First-principles data

Within LDA, HfNb2C3 (C2/m) (C2/m order with 44% unlike pairs) (remark: doubtful: it includes the strain energy of another functional's geometry) is found to have a formation energy from the elements of -0.8 eV per atom.

InGaSb2 (P3m1) was studied in PBE, where its formation energy from the elements equals -0.1 eV per atom.

ScGa2Al3N6 (Cm) was studied in PBEsol, where its formation energy from the elements equals -1.2 eV per atom.

monoclinic PtAg₃Sn₄ (P2/m, no. 10) was studied in PBE (remark: doubtful: it includes the strain energy of another functional's geometry), where its formation energy from the elements equals -0.1 eV per atom.

Within r2SCAN, rhombohedral LaLuScAlO₆ (R3, no. 146) is found to have a formation energy from the elements of -3.6 eV per atom.

Within PBE, Sc2InGaO6 (P-3m1) is found to have a formation energy from the elements of -2.5 eV per atom.

rhombohedral Cd₂Zn₃O₅ (R3m, no. 160) was studied in PBEsol+D3(BJ) (remark: doubtful: it includes the strain energy of another functional's geometry), where its formation energy from the elements equals -1.2 eV per atom.

Within PBE, cubic perovskite LiBaH₃ is found to have a formation energy from the elements of -0.5 eV per atom.

When Mg3Sb2 (P-3m1) is measured, the formation enthalpy is -0.59 eV/atom. Within SevenNet-0 (machine-learned potential), cubic Mg₃Sb₂ (Pn3̄m, no. 224) is found to have a formation energy from the elements of -0.3 eV per atom.

CaIn2Se4 (I-42m) was studied in MACE-MPA-0 (machine-learned potential), where its formation energy from the elements equals -0.9 eV per atom.

tetragonal PbCaNb₂O₆ (P4/mmm, no. 123) was studied in optB86b-vdW (remark: doubtful: it includes the strain energy of another functional's geometry), where its formation energy from the elements equals -2.6 eV per atom.

rhombohedral ScInO₃ (R32, no. 155) was studied in r2SCAN, where its formation energy from the elements equals -2.8 eV per atom.

Ba2CdGeO5 (Pmm2) was studied in WC (remark: doubtful: it includes the strain energy of another functional's geometry), where its formation energy from the elements equals -1.9 eV per atom.

Within PET-OMat-S (machine-learned potential), NdNi2Si2 (I4/mmm) is found to have a formation energy from the elements of -0.8 eV per atom.

Within PBEsol, tetragonal Na₂TaNbO₆ (P4/m, no. 83) is found to have a formation energy from the elements of -2.6 eV per atom.

Within PBE+D3(BJ), trigonal VSnS₄ (P3m1, no. 156) is found to have a formation energy from the elements of -0.6 eV per atom.

Zn4ZrGeSi2N8 (P1) was studied in vdW-DF-cx, where its formation energy from the elements equals -1.0 eV per atom.

Within MS2, monoclinic K₂Sb₄S₇ (C2/c, no. 15) (remark: doubtful: it includes the strain energy of another functional's geometry) is found to have a formation energy from the elements of -0.6 eV per atom.

Within PBE+U, Na3SbFe2O6 (C2/m) is found to have a formation energy from the elements of -1.9 eV per atom.

When GeSe (Pnma) is measured, the formation enthalpy is -50.3 kJ/mol, or -0.26066 eV/atom (298.15 K). Within SCAN, orthorhombic GeSe (remark: doubtful: it includes the strain energy of another functional's geometry) is found to have a formation energy from the elements of -0.2 eV per atom.

Within PBE, an atomically thin sheet of VSe₂ is found to have a formation energy from the elements of -0.7 eV per atom.

Experimentally, Ta2O5 (phase not stated) has a formation enthalpy of -3.035 eV/atom (298 K). Within TPSS, orthorhombic Ta₂O₅ (Cmmm, no. 65) (remark: doubtful: it includes the strain energy of another functional's geometry) is found to have a formation energy from the elements of -2.8 eV per atom.

monoclinic SbMnSe₃ (C2/m, no. 12) was studied in LDA (remark: doubtful: it includes the strain energy of another functional's geometry), where its formation energy from the elements equals -0.2 eV per atom.

orthorhombic Li₂SrTaNbO₇ (Cmmm, no. 65) was studied in revPBE (remark: doubtful: it includes the strain energy of another functional's geometry), where its formation energy from the elements equals -2.6 eV per atom.

Within PBE, trigonal Zr₄Mo₂BN (P3̄m1, no. 164) is found to have a formation energy from the elements of -0.3 eV per atom.

Y2HfGeO7 (Cm) was studied in LAK (remark: doubtful: it includes the strain energy of another functional's geometry), where its formation energy from the elements equals -3.4 eV per atom.

Within PBE, Heusler Ru₂FeSi (remark: doubtful) is found to have a formation energy from the elements of -0.3 eV per atom.

Within LDA, trigonal InGaAl₂N₄ (P3m1, no. 156) (remark: doubtful: it includes the strain energy of another functional's geometry) is found to have a formation energy from the elements of -1.0 eV per atom.

Within PBE, TaTiSi4 (Amm2) is found to have a formation energy from the elements of -0.4 eV per atom.

rhombohedral TaNbCN (R3m, no. 160) was studied in PBE (remark: doubtful: it includes the strain energy of another functional's geometry), where its formation energy from the elements equals -0.8 eV per atom.

Within PBE, rhombohedral InGaO₃ (R3c, no. 161) (remark: doubtful: it includes the strain energy of another functional's geometry) is found to have a formation energy from the elements of -1.6 eV per atom.

Within r2SCAN, monoclinic Sc₃YAl₂N₆ (Cm, no. 8) is found to have a formation energy from the elements of -1.8 eV per atom.